First-principles data

formula  symmetry  method  density of states within about 0.2 eV of the Fermi level [states/eV per atom]
La2Pt6Zn  P-3m1  DFT-PBEsol  0.359